Calculations on CuTlSSe (I2_12_12_1, No. 24) with DFT-r2SCAN yield a theoretical band gap of 0.00 eV. Calculations on Au3AlGa2O6 (C2/m) (on the lattice of Ag3AlGa2O6) with HISS yield a theoretical band gap of 2.00 eV. Calculations on SrSb2SnO6 (R3, No. 146) (+3% uniaxial strain along [0001]) with evGW@r2SCAN yield a theoretical band gap of 5.34 eV. Calculations on GdLuCo2Si2 (Imma) with DFT-PBEsol yield a theoretical band gap of 0.00 eV. Calculations on YRu2P2 (I4/mmm, No. 139) with r2SCAN+rVV10 yield a theoretical band gap of 0.00 eV. With DFT-HSE06, we obtain for LuScIn (P4/nmm, No. 129) a theoretical band gap of 0.00 eV. With QSGW, we obtain for ZnAl2HfO6 (R3, No. 146) a theoretical band gap of 7.45 eV. Calculations on Al4CS4 (Cmc21) with DFT (LDA) yield a theoretical band gap of 2.42 eV. Calculations on Cd3HgS2Te2 (P3m1, No. 156) (-1% uniaxial strain along [0001]) with DFT (LDA) yield a theoretical band gap of 0.00 eV. With r2SCAN+SOC, we obtain for SnPb5Si2 (Amm2, No. 38) a theoretical band gap of 0.00 eV. With WC, we obtain for FeBe3 (P4/mmm, No. 123) (+0.8% uniaxial strain along [110]) (remark: not the ground state) a theoretical band gap of 0.00 eV. Calculations on CaPdNiP2 (I-4m2) (+2.4% uniaxial strain along [001]) with DFT-HSE06 yield a theoretical band gap of 0.00 eV. Calculations on CsNa2LaCl6 (R3) with HISS yield a theoretical band gap of 7.19 eV. With LDA (VWN), we obtain for MgGa (R-3m, No. 166) a theoretical band gap of 0.00 eV. With HSE12, we obtain for Ti10CdIn (C2/m) (-3% uniaxial strain along [100]) a theoretical band gap of 0.00 eV. With evGW@r2SCAN, we obtain for Rb2YScS4 (P-3m1) a theoretical band gap of 4.44 eV. Calculations on Ca2Rh2Ag (C2/m, No. 12) with rev-vdW-DF2 yield a theoretical band gap of 0.00 eV. Calculations on La2GaAl2Ge (P-6m2, No. 187) (+1% biaxial strain in the (0001) plane) with r2SCAN+SOC yield a theoretical band gap of 0.00 eV. Calculations on ordered Mg3Al0.5In0.5 (P4/mmm, No. 123) with HSE12 yield a theoretical band gap of 0.00 eV. With DFT-HSE06, we obtain for Tl2MnSnSe4 (I-42m) a theoretical band gap of 1.19 eV. Calculations on KAg2BiCl6 (R-3) with MS2 yield a theoretical band gap of 3.32 eV. With DFT-PBEsol, we obtain for FeGaO3 (P6_3/mmc, No. 194) (remark: not the ground state; doubtful: the gap is so narrow that the bands may be crossed or inverted) a theoretical band gap of 0.11 eV. When FeGaO3 (Pna21) is measured, the band gap is 2.7 eV (approximate value, photocatalyst sample). Calculations on hexagonal Ta2N (P-31m, No. 162) with TM yield a theoretical band gap of 0.00 eV. When Ta2N (hexagonal, P63/mmc) is measured, the band gap is 0 eV (metallic, no gap). Calculations on Cd3ZnTe2S2 (Pmm2, No. 25) with DD-r2SCANH+SOC yield a theoretical band gap of 1.53 eV.